Computed values

Crystal, Space group, System, Functional, Remark, Result
monoclinic HfO2, P21/c, "interstitial Hf, charge +3, spin 1/2, about C1 symmetry, nucleus: O with 4 Hf at 2.04 to 2.22 Å, 2.04 Å from the atom with the most spin", r2SCAN on HSE06 geometries, in a test radical the isotropic part was over 25% off the all-electron value, a_iso(¹⁷O) -2.73 MHz; ¹⁷O anisotropic HFCC A_aniso (A∥ = A_iso + 2A_aniso) -3.83 MHz
rutile TiO2, P42/mnm, "Fe on Ti's site, charge +2, spin 2, about Cs symmetry, nucleus: O with 1 Fe at 1.76 Å and 2 Ti at 2.08 to 2.18 Å, 1.76 Å from the atom with the most spin, mean of 2 alike", DD-PBE0 on HSE06 geometries, -, a_iso(¹⁷O) -6.33 MHz; ¹⁷O anisotropic HFCC A_aniso (A∥ = A_iso + 2A_aniso) -10.7 MHz; CQ(¹⁷O) -4.34 MHz; Voronoi spin population of the atom 0.296 electrons
β-Ga2O3, No. 12, "N-for-O substitution, charge 0, spin 1/2, on the O site with 3 Ga at a mean 1.87 Å, about Cs symmetry, nucleus: O with 3 Ga at 1.85 to 1.96 Å, 2.68 Å from the atom with the most spin", DD-PBE0 on HSE06 geometries, -, a_iso(¹⁷O) -20.0 MHz; ¹⁷O anisotropic HFCC A_aniso (A∥ = A_iso + 2A_aniso) -8.71 MHz; CQ(¹⁷O) 5.68 MHz; Voronoi spin population of the atom 0.049 electrons
low quartz (SiO2), -, "Os-for-Si substitution, charge +1, spin 1/2, about C2 symmetry, nucleus: O with 2 Si at 1.60 to 1.63 Å, 3.47 Å from the atom with the most spin, mean of 2 alike", PBEsol on HSE06 geometries, -, a_iso(¹⁷O) -1.06 MHz; ¹⁷O anisotropic HFCC A_aniso (A∥ = A_iso + 2A_aniso) -0.53 MHz; CQ(¹⁷O) -5.10 MHz; Voronoi spin population of the atom 0.002 electrons
α-Al2O3, -, "vacancy on the O sublattice, charge -1, spin 1/2, about C1 symmetry, nucleus: O with 4 Al at 1.81 to 2.02 Å, 4.29 Å from the atom with the most spin", DD-PBE0 on HSE06 geometries, this charge is never the stable one, a_iso(¹⁷O) -80.0 MHz; ¹⁷O anisotropic HFCC A_aniso (A∥ = A_iso + 2A_aniso) -6.88 MHz; CQ(¹⁷O) 2.46 MHz; Voronoi spin population of the atom 0.058 electrons
wurtzite ZnO, P63mc, "Ru on Zn's site, charge +1, spin 5/2, about C3v symmetry, nucleus: O with 4 Zn at 1.97 to 2.01 Å, 3.19 Å from the atom with the most spin", PBEsol on HSE06 geometries, -, a_iso(¹⁷O) -1.48 MHz; ¹⁷O anisotropic HFCC A_aniso (A∥ = A_iso + 2A_aniso) -0.38 MHz; CQ(¹⁷O) 0.32 MHz; Voronoi spin population of the atom 0.011 electrons
bixbyite In2O3, Ia-3, "N on O's site next to N on O's site, charge +1, spin 1/2, about C2 symmetry, nucleus: O with 4 In at 2.12 to 2.27 Å, 3.28 Å from the atom with the most spin, mean of 2 alike", DD-PBE0 on HSE06 geometries, -, a_iso(¹⁷O) -9.86 MHz; ¹⁷O anisotropic HFCC A_aniso (A∥ = A_iso + 2A_aniso) -2.73 MHz; CQ(¹⁷O) -1.59 MHz; Voronoi spin population of the atom 0.016 electrons
InGaZnO4, No. 10, "defect pair of an Al-for-Zn substitution and a N-for-O substitution, Ga and Zn ordered in rows, charge +1, spin 1/2, on the O site with 2 Ga and 2 Zn at a mean 2.03 Å, about Cs symmetry, nucleus: O with 2 Ga at 1.89 to 2.17 Å and 2 Zn at 1.96 to 1.99 Å, 2.81 Å from the atom with the most spin, mean of 2 alike", PBEsol on HSE06 geometries, -, a_iso(¹⁷O) -8.48 MHz; ¹⁷O anisotropic HFCC A_aniso (A∥ = A_iso + 2A_aniso) -6.30 MHz; Voronoi spin population of the atom 0.036 electrons
m-ZrO2, -, "Mg-for-Zr substitution, charge -1, spin 1/2, about C1 symmetry, nucleus: O with 3 Zr at 2.05 to 2.20 Å, 2.71 Å from the atom with the most spin", HSE06, this charge is never the stable one, a_iso(¹⁷O) -10.6 MHz; ¹⁷O anisotropic HFCC A_aniso (A∥ = A_iso + 2A_aniso) -8.33 MHz; Voronoi spin population of the atom 0.046 electrons; site-projected net spin of s character (PAW sphere) 0.002 electrons; Np↑ − Np↓ in the atom's PAW sphere 0.043 electrons
rutile GeO2, -, "vacancy on the O sublattice, charge +1, spin 1/2, about C2v symmetry, nucleus: O with 3 Ge at 1.86 to 1.95 Å, 1.86 Å from the atom with the most spin", r2SCAN on HSE06 geometries, this charge is never the stable one; in a test radical the isotropic part was over 25% off the all-electron value, a_iso(¹⁷O) -143 MHz; ¹⁷O anisotropic HFCC A_aniso (A∥ = A_iso + 2A_aniso) -14.6 MHz
4H-SiC, P63mc, "B on C's site next to interstitial O, 4H polytype, charge 0, spin 1/2, on the hexagonal site of C, about Cs symmetry, nucleus: O with 1 B at 1.40 Å and 2 Si at 1.63 to 1.85 Å, part of the defect, 1.4 Å from the atom with the most spin", DD-PBE0 on HSE06 geometries, this charge is never the stable one, a_iso(¹⁷O) -56.4 MHz; ¹⁷O anisotropic HFCC A_aniso (A∥ = A_iso + 2A_aniso) -14.6 MHz; CQ(¹⁷O) 5.59 MHz; Voronoi spin population of the atom 0.091 electrons
tetragonal SrTiO3, No. 140, "Mg-for-Ti substitution, charge -1, spin 1/2, about C1 symmetry, nucleus: O with 1 Ti at 1.95 Å, 1 Mg at 2.10 Å and 2 Sr at 2.57 to 2.61 Å, with the most spin", DD-PBE0 on HSE06 geometries, this charge is never the stable one; some of the distortion may be the host's own, a_iso(¹⁷O) -33.6 MHz; ¹⁷O anisotropic HFCC A_aniso (A∥ = A_iso + 2A_aniso) -76.4 MHz; CQ(¹⁷O) -8.82 MHz; Voronoi spin population of the atom 0.493 electrons